At the RPBE//r2SCAN+rVV10 level, the removal of one surface atom as YBr3(g) on hydroxylated bixbyite Y2O3 (111) slab, 3.1 bridging OH per nm², 3.1 OH per nm² replaced by Br (1.94 nm² slab cell) (remark: not checked against measurements; an upper bound) shows an energy of removal at the most favourable site found, using surface ligands where any are needed of 5.34 eV.

At the r2SCAN on HSE06 geometries level, the complex formed by a Sc-for-Zr substitution and a Ga-for-Zr substitution (Sc_Zr–Ga_Zr) in baddeleyite (ZrO2) (charge -1, spin 1/2, about C1 symmetry, nucleus: Zr with 7 O at 2.05 to 2.29 Å, 4.75 Å from the atom with the most spin) (remark: this charge is never the stable one; the isotropic part lacks core polarization; in a test radical the isotropic part was over 25% off the all-electron value) shows a Zr-91 spin-dipolar hyperfine constant A_dip (A∥ = A_iso + 2A_dip) of -0.74 MHz.

According to harmonic transition-state theory on rev-vdW-DF2, the dissociation of adsorbed MoOF4 into adsorbed MoOF3 and F on Zn-precovered Mo(110) (14.3 Zn atoms per nm²) (slab cell with a surface area of 1.12 nm²) (remark: this method missed its lab check on clean surfaces' barriers; DFT didn't follow the whole path; may be too fast, as any rise to the separated fragments isn't counted) has a log₁₀ of the forward rate constant k_f (s⁻¹) at 200 °C of 5.7, a log₁₀ of the forward rate constant k_f (s⁻¹) at 300 °C of 7.0, a log₁₀ of the forward rate constant k_f (s⁻¹) at 400 °C of 7.9 and a log10 of the reactive uptake coefficient per gas-surface collision at T = 300 °C of 0.0.

According to r2SCAN+rVV10, the band of the Si-N stretch of NH2 bonded to Si (mixed with the motion of the slab's own bonds; the lower in wavenumber of 2 such; one mode per cell) at the reacting site after the step Ru(chd)(CO)3 → Ru(chd)(CO)2* + CO (chd = 1,3-cyclohexadiene) on β-Si3N4(0001) surface terminated with 6.0 NH2 and 6.0 NH per nm² (1.5 nm² per periodic cell) (remark: such values missed their lab check in r2SCAN+rVV10; the product may have lower forms) has a ν̃_harm of 809 cm^-1 and a harmonic freq. (deuterated, H → D) of 776 cm^-1.

According to r2SCAN-D4/SMD//B3LYP-D4, Si–O scission (cluster: Si(CH3)2(OH)-OSi(OH)3, model for: low-k SiCOH, etchant: aq. F⁻) (with 3 extra explicit water molecules and 1 M etchant, via an associative route) (remark: this method missed its lab check; the change with temperature is unreliable) has a log10 of the reaction rate per bond in 1/s from the Eyring equation at 80 °C with 1 M etchant of 1.3.

According to HSE06 on r2SCAN geometries, a Ga atom (bonded to 4 O; 3.67 Å from the defect) at an O vacancy holding one H (charge -1; as H on metal; the missing O was bonded to 3 Ga; nearest metals Ga at 1.5 Å, Ga at 1.9 Å, Ga at 2.0 Å, Zn at 2.5 Å and Zn at 3.4 Å) in amorphous Ga-Zn-O with Ga:Zn = 1:2 (remark: such values missed their lab check; a learned potential made the glass; it may ionize in a larger cell; metals trap two of the electrons, and in HSE06 such forms are almost never as stable as charge +1; the sign means little, as η is near 1) has a ⁷¹Ga quadrupole coupling constant (C_Q) of -8.3 MHz.

According to HISS, a Ni-for-B substitution (Ni_B) in BN (F-43m, no. 216) (M_tot = 2 μ_B at q = -1, M_tot = 1 μ_B at q = -2) (remark: such values missed their lab check) has a vertical photoluminescence energy for electron capture at charge -1 of 0.56 eV, a Franck-Condon photoionization energy for electron release from charge -2 of 1.51 eV, an E_em for hole capture at q = -2 (vertical, if radiative) of 5.14 eV and a vertical optical transition energy for hole ionization at q = -1 of 6.09 eV.

At the r2SCAN with HSE06 band edges level, vanadium (V, which isn't a vacancy) on Al's site in Ga7AlAs8 (F-43m) (an ordered alloy, in the growth that favours it most, with chemical potentials relative to the elements of -0.57 eV for V and -0.49 eV for Al) (remark: not converged with the cell's size; not checked against measurements) shows a formation energy E_f of the defect with charge +1 for a Fermi level at the top of the valence band of 1.31 eV.

According to ωB97X-D3(BJ), gaseous MoCl(NCMe)2 (name: bis(acetonitrile)chloromolybdenum) has a stockholder (Hirshfeld) charge on Mo of 0.62 e, a stockholder (Hirshfeld) charge on Cl of -0.24 e, a Hirshfeld charge on each acetonitrile ligand of -0.19 e, a Hirshfeld spin population on the Mo atom of 0.89, a Hirshfeld spin population on the Cl atom of 0.05 and a Hirshfeld spin population on each acetonitrile ligand of 0.03.

According to DFT-PBEsol, the band of the rock of CH3 bonded to C (mixed with the skeletal bend at CH bonded to two C and O; the 4th highest in wavenumber of 4 such; one mode per cell) at the reacting site after the step AlMe2(OiPr) → AlMe(OiPr)* + Me* on Ru(0001) with no preadsorbed species (1.0 nm² per periodic cell) (remark: such values missed their lab check in r2SCAN+rVV10; the product may have lower forms) has a ν̃_harm of 374 cm^-1.

At the rev-vdW-DF2 level, the band of the bend of OH bonded to Si (mixed with the motion of the slab's own bonds; the lower in wavenumber of 2 such; one mode per cell) at the reacting site before the step O-H* + SiCl4 → O-SiCl3* + HCl on amorphous SiO2 with 4.1 OH per nm² (1.5 nm² cell) (remark: not checked against measurements; one small patch, and a learned potential made the glass; less sure, as it couples to atoms that were held) shows an IR intensity per cell with the field normal to the surface of 20 km/mol.

At the HISS + one-dimensional multiphonon theory with HSE06 coupling level, an Os-for-Sn substitution (Os_Sn) in rutile SnO2 (P42/mnm, no. 136) (M_tot = 2 μ_B at q = +2, M_tot = 3 μ_B at q = +1, metastable state at q = +2) (remark: from an extrapolated curve; other routes probably dominate; such values missed their lab check badly, and real capture can be far faster) shows a direct MPE hole capture cross section at room temperature (initial charge +1) of 3.9e-20 cm².

At the DFT-r2SCAN level, vacancy-mediated migration of Hf in NbAl3 (I4/mmm, no. 139) (substitutional on the Al site, paired with V_Al) (remark: not checked against measurements; an upper bound; activation energies built on it missed their lab check) shows an in-plane migration barrier, (001) plane of 1.40 eV, an E_m (3D), upper bound of 1.82 eV and an energy of the highest solute–vacancy exchange transition state above the lowest-energy solute–vacancy pair of 0.51 eV.

At the DFT-r2SCAN level, F on O's site next to Mg on Al's site in rhombohedral LaAlO3 (R-3c) (charge 0) (remark: such values missed their lab check, which had only other elements) shows an initial-state La 3d core-level shift ΔE_B with respect to the perfect crystal for the atom at 2.8 Å from the defect centre of 0.16 eV, an initial-state La 3d core-level shift (CLS) in binding energy vs. pristine bulk, mean over 2 atoms 2.9 Å from the defect centre of 0.04 eV, an initial-state Al 2p core-level shift ΔE_B with respect to the perfect crystal for the atom at 2.9 Å from the defect centre of 0.28 eV, an initial-state La 3d core-level shift ΔE_B with respect to the perfect crystal for the atom at 3.0 Å from the defect centre of -0.05 eV and an initial-state Al 2p core-level shift ΔE_B with respect to the perfect crystal for the atom at 4.8 Å from the defect centre of -0.20 eV.

According to ωB97M-V/C-PCM//B3LYP-D4, the oxidative attack of aqueous H2O2, together with HF, on the Ge–Si bond of the SiGe model cluster GeH(OH)2-SiH3 (3 extra explicit H2O, preassociated etchant at 1 mol/L, multistep oxidation) (remark: this method missed its lab check; the change with temperature is unreliable; B3LYP-D4 and ωB97M-V disagree, so the saddle may be misplaced; ωB97M-V's barriers for Ge and SiGe are far above those from measured etch rates) has a lg(k/s⁻¹) per bond from Eyring theory at 80 °C and c(preassociated etchant) = 1 mol/L of 2.1.

According to DFT-HSE06, Pt on Ge's site in α-quartz GeO2 (P3121) (remark: spin-orbit coupling matters here, and is left out; less sure for a partly filled d or f shell; the carriers may be the host's own; a charge may not be stable; the host's gap may be too narrow) has a (2+/3+) charge transition level above the VBM of 0.61 eV and a (2+/3+) charge transition level below the CBM of 4.98 eV.